Calculated properties

According to HSE, Co4NiRu [C2/m] has a theoretical band-gap energy of 0.00 eV.